The Siᵢ–In_Si complex in Si (in its lowest form at each charge) was studied in HSE, where its relaxation volume in charge state 0 equals 20.1 Å^3, its (dE_f/dε_∥)_min over orientations, (001) biaxial strain, tension positive, q = 0 equals -159 meV/%, its maximum dE_f/dε over defect orientations for biaxial tensile strain in the (001) plane, charge state 0 equals -145 meV/%, its lowest slope of formation energy vs. tensile strain among defect orientations, uniaxial stress along [110], charge 0 equals -103 meV/% and its highest slope of formation energy vs. tensile strain among defect orientations, uniaxial stress along [110], charge 0 equals -41 meV/%. The V_Ta–Ru_Ta complex in Ta in Im3̄m, #229 (in the lowest form on its migration path) was studied in r²SCAN (remark: the same calculation in PBEsol missed its lab check), where its relaxation volume equals -13.6 Å^3. Within GGA-PBEsol, a Sb_Cu center in θ-CuAl₂ (remark: not checked against measurements) is found to have a relaxation volume of 20.9 Å^3, a dE_f/dε for biaxial strain in the (001) plane, tension positive of -101 meV/% and a ∂E_form/∂ε for [100] uniaxial loading with free lateral relaxation, tensile strain positive of -33 meV/%. A Clᵢ center in Ge (in the lowest form on its migration path) was studied in r²SCAN (remark: a rival form or path lies close; this method missed its lab check), where its Ω_rel for q = +1 with E_F at the valence-band maximum equals 28.4 Å^3 and its ΔV_rel (q = +1, E_F = E_C) equals 35.9 Å^3. Within HSE, the V_O–C_O complex in alpha-Al₂O₃ (in its lowest form at each charge) (remark: not checked against measurements) is found to have an Ω_rel for q = +2 with E_F at the valence-band maximum of 4.5 Å^3, a ΔV_rel (q = +2, E_F = E_C) of 20.9 Å^3, a sensitivity of the defect formation energy to biaxial tensile strain in the (001) plane, charge state +2, electron chemical potential at the VBM of -47 meV/%, a strain derivative of the defect formation energy for uniaxial stress along [100] (tensile strain positive), charge state +2, E_F at the VBM, minimum over defect orientations of -84 meV/% and a maximum strain derivative of the defect formation energy over orientations, uniaxial tension along [100], charge state +2, Fermi level at the VBM of 35 meV/%. Within HSE, the V_Si–V_C complex in 3C-SiC (in its lowest form at each charge) (remark: not checked against measurements) is found to have an Ω_rel for q = +1 with E_F at the valence-band maximum of 0.3 Å^3, a ΔV_rel (q = +1, E_F = E_C) of -0.1 Å^3, a (dE_f/dε_∥)_min over orientations, (001) biaxial strain, tension positive, q = +1, E_F = E_VBM of -23 meV/%, a biaxial strain coefficient of the defect formation energy ((001) plane, tensile positive), highest value over all orientations, charge state +1, Fermi energy at the valence-band edge of 2 meV/%, a strain derivative of the defect formation energy for uniaxial stress along [110] (tensile strain positive), charge state +1, E_F at the VBM, minimum over defect orientations of -36 meV/% and a maximum strain derivative of the defect formation energy over orientations, uniaxial tension along [110], charge state +1, Fermi level at the VBM of 38 meV/%. A Siᵢ center in zinc-blende Si₀.₅Ge₀.₅ (an ordered alloy, in its lowest form at each charge) was studied in DD-r2SCAN (remark: not checked against measurements), where its relaxation volume in charge state 0 equals 15.2 Å^3, its (dE_f/dε_∥)_min over orientations, (001) biaxial strain, tension positive, q = 0 equals -136 meV/%, its maximum dE_f/dε over defect orientations for biaxial tensile strain in the (001) plane, charge state 0 equals -91 meV/%, its lowest slope of formation energy vs. tensile strain among defect orientations, uniaxial stress along [110], charge 0 equals -122 meV/% and its highest slope of formation energy vs. tensile strain among defect orientations, uniaxial stress along [110], charge 0 equals -10 meV/%. Within r²SCAN, a Rh_Ni center in NiSi in Pnma, #62 is found to have a ΔV_rel, 192-site supercell of 4.6 Å^3, a nearest defect atom–Si distance of 2.32 angstrom and a Q_Bader(Rh), defect atom of -1.19 e. Within r2SCAN (VASP), Ag vacancy at the intrinsic (111) stacking fault of Ag in Fm3̄m, #225 is found to have a defect relaxation volume away from the fault, in the bulk-like region of -5.1 Å^3. Within GGA-PBEsol, a Pᵢ center in AlAs (in the lowest form on its migration path) (remark: a rival form or path lies close; not checked against measurements) is found to have an Ω_rel for q = +1 with E_F at the valence-band maximum of 19.7 Å^3 and a ΔV_rel (q = +1, E_F = E_C) of 16.0 Å^3. Ni on Zn's site in wurtzite ZnO in P63mc (in its lowest form at each charge) was studied in HSE (remark: not checked against measurements), where its relaxation volume in charge state 0 equals -0.2 Å^3, its slope of the defect formation energy versus biaxial strain in the (001) plane (tensile positive) for charge state 0 equals -14 meV/%, its lowest slope of formation energy vs. tensile strain among defect orientations, uniaxial stress along [100], charge 0 equals -9 meV/% and its highest slope of formation energy vs. tensile strain among defect orientations, uniaxial stress along [100], charge 0 equals 7 meV/%. Within DD-r2SCAN, a Pb_Ga center in GaN (in its lowest form at each charge) (remark: not checked against measurements) is found to have an Ω_rel for q = -1 with E_F at the valence-band maximum of 15.9 Å^3, a ΔV_rel (q = -1, E_F = E_C) of 9.9 Å^3, a sensitivity of the defect formation energy to biaxial tensile strain in the (001) plane, charge state -1, electron chemical potential at the VBM of -262 meV/% and a formation energy change per unit tensile strain under [100] uniaxial stress, q = -1, E_F at the valence band maximum of -88 meV/%. Si on La's site in LaSi2 in I41/amd was studied in r²SCAN, where its ΔV_rel, 96-site supercell equals -3.3 Å^3 and its Q_Bader(Si), antisite equals -0.05 e. Within r²SCAN, a vacancy neighboring substitutional vanadium in Rh (in the lowest form on its migration path) (remark: a rival form or path lies close; the same calculation in PBEsol missed its lab check) is found to have a relaxation volume of -5.8 Å^3. Within HSE, interstitial Zn in CuAu-I ordered InGaAs2 in P-4m2 (an ordered alloy, in the lowest form on its migration path) (remark: a rival form or path lies close; not checked against measurements) is found to have an Ω_rel for q = +2 with E_F at the valence-band maximum of 20.0 Å^3 and a ΔV_rel (q = +2, E_F = E_C) of 53.3 Å^3. A Gaᵢ center in cubic Y₂O₃ (in the lowest form on its migration path) was studied in GGA-PBEsol (remark: a rival form or path lies close; not checked against measurements), where its Ω_rel for q = +1 with E_F at the valence-band maximum equals 10.7 Å^3 and its ΔV_rel (q = +1, E_F = E_C) equals 14.8 Å^3. Within r²SCAN, interstitial Si in Hf2Si in I4/mcm (remark: another form has nearly the same energy) is found to have a ΔV_rel, 192-site supercell of 21.9 Å^3 and a nearest defect atom–Hf distance of 2.29 angstrom. Within HSE, C on O's site next to N on O's site in HfZrO4 in Pc (an ordered alloy, in its lowest form at each charge) (remark: not checked against measurements) is found to have an Ω_rel for q = +3 with E_F at the valence-band maximum of 8.3 Å^3, a ΔV_rel (q = +3, E_F = E_C) of 13.5 Å^3, a sensitivity of the defect formation energy to biaxial tensile strain in the (001) plane, charge state +3, electron chemical potential at the VBM of -92 meV/% and a formation energy change per unit tensile strain under [100] uniaxial stress, q = +3, E_F at the valence band maximum of -125 meV/%. A Pt_Ti center in C54-TiSi₂ was studied in r²SCAN (remark: not checked against measurements), where its relaxation volume equals -1.3 Å^3, its dE_f/dε for biaxial strain in the (001) plane, tension positive equals 11 meV/% and its ∂E_form/∂ε for [100] uniaxial loading with free lateral relaxation, tensile strain positive equals 34 meV/%. Within GGA-PBEsol, a Pd_Co center in hcp Co (remark: the same calculation in RPBE missed its lab check) is found to have a relaxation volume of 5.0 Å^3, a dE_f/dε for biaxial strain in the (001) plane, tension positive of -115 meV/% and a ∂E_form/∂ε for [100] uniaxial loading with free lateral relaxation, tensile strain positive of -34 meV/%. Off-center substitutional Ni at the Zr site in ZrSi₂ in Cmcm, #63 was studied in r²SCAN, where its ΔV_rel, 216-site supercell equals -4.2 Å^3, its nearest defect atom–Si distance equals 2.17 angstrom, its off-center displacement of the Ni defect atom equals 0.90 angstrom and its Q_Bader(Ni), defect atom equals -0.52 e. Zr on Hf's site next to a vacancy of Hf in monoclinic HfO2 in P21/c (in the lowest form on its migration path) was studied in HSE (remark: a rival form or path lies close; not checked against measurements), where its Ω_rel for q = -4 with E_F at the valence-band maximum equals 9.9 Å^3 and its ΔV_rel (q = -4, E_F = E_C) equals 9.6 Å^3. A Gaᵢ center in anatase (TiO₂) (in the lowest form on its migration path) was studied in r²SCAN (remark: not checked against measurements), where its Ω_rel for q = +3 with E_F at the valence-band maximum equals 11.8 Å^3 and its ΔV_rel (q = +3, E_F = E_C) equals 10.1 Å^3. A B_Mg center in MgO (in its lowest form at each charge) was studied in HSE (remark: not checked against measurements), where its Ω_rel for q = +1 with E_F at the valence-band maximum equals 3.5 Å^3, its ΔV_rel (q = +1, E_F = E_C) equals 13.8 Å^3, its sensitivity of the defect formation energy to biaxial tensile strain in the (001) plane, charge state +1, electron chemical potential at the VBM equals -49 meV/%, its strain derivative of the defect formation energy for uniaxial stress along [110] (tensile strain positive), charge state +1, E_F at the VBM, minimum over defect orientations equals -45 meV/% and its maximum strain derivative of the defect formation energy over orientations, uniaxial tension along [110], charge state +1, Fermi level at the VBM equals -2 meV/%. Interstitial H in C in Fd-3m (in its lowest form at each charge) was studied in HSEsol, where its Ω_rel for q = +1 with E_F at the valence-band maximum equals 3.2 Å^3, its ΔV_rel (q = +1, E_F = E_C) equals 4.0 Å^3, its (dE_f/dε_∥)_min over orientations, (001) biaxial strain, tension positive, q = +1, E_F = E_VBM equals -166 meV/%, its biaxial strain coefficient of the defect formation energy ((001) plane, tensile positive), highest value over all orientations, charge state +1, Fermi energy at the valence-band edge equals -165 meV/%, its strain derivative of the defect formation energy for uniaxial stress along [110] (tensile strain positive), charge state +1, E_F at the VBM, minimum over defect orientations equals -120 meV/% and its maximum strain derivative of the defect formation energy over orientations, uniaxial tension along [110], charge state +1, Fermi level at the VBM equals -45 meV/%. Interstitial C in BN in F-43m (in the lowest form on its migration path) was studied in HSE (remark: not checked against measurements), where its Ω_rel for q = +2 with E_F at the valence-band maximum equals 10.8 Å^3 and its ΔV_rel (q = +2, E_F = E_C) equals 11.9 Å^3. A Mn_Cu center in Cu in Fm3̄m, #225 was studied in r²SCAN, where its ΔV_rel, 216-site supercell equals 3.6 Å^3, its nearest defect atom–Cu distance equals 2.56 angstrom, its Q_Bader(Mn), defect atom equals 0.71 e and its Mn defect site moment along the supercell's total magnetic moment equals 3.88 Bohr magnetons. A Ga_Ni center in Ni was studied in RPBE (remark: this method missed its lab check), where its relaxation volume equals 2.4 Å^3, its dE_f/dε for biaxial strain in the (111) plane, tension positive equals -38 meV/% and its ∂E_form/∂ε for [100] uniaxial loading with free lateral relaxation, tensile strain positive equals -8 meV/%. Within r²SCAN, off-center substitutional P at the Ta site in TaSi₂ in P6₂22, #180 is found to have a ΔV_rel, 243-site supercell of 2.5 Å^3, a nearest defect atom–Si distance of 2.31 angstrom, an off-center displacement of the P defect atom of 0.81 angstrom and a Q_Bader(P), defect atom of -1.02 e. A Zn_Ti center in α-Ti was studied in RPBE (remark: the same calculation in PBEsol missed its lab check), where its relaxation volume equals -3.4 Å^3, its dE_f/dε for biaxial strain in the (001) plane, tension positive equals 42 meV/% and its ∂E_form/∂ε for [100] uniaxial loading with free lateral relaxation, tensile strain positive equals 13 meV/%. Within r²SCAN, Zr on La's site in hexagonal La2O3 in P-3m1 (in its lowest form at each charge) (remark: not checked against measurements) is found to have an Ω_rel for q = -1 with E_F at the valence-band maximum of -2.9 Å^3, a ΔV_rel (q = -1, E_F = E_C) of -3.2 Å^3, a sensitivity of the defect formation energy to biaxial tensile strain in the (001) plane, charge state -1, electron chemical potential at the VBM of -26 meV/%, a strain derivative of the defect formation energy for uniaxial stress along [100] (tensile strain positive), charge state -1, E_F at the VBM, minimum over defect orientations of -60 meV/% and a maximum strain derivative of the defect formation energy over orientations, uniaxial tension along [100], charge state -1, Fermi level at the VBM of 23 meV/%. A Laᵢ center in Al₂La in Fd3̄m, #227 (in an open site, not as a dumbbell, lowest such form found) was studied in r²SCAN, where its ΔV_rel, 96-site supercell equals 52.6 Å^3 and its QTAIM charge of the La interstitial atom equals 0.00 e.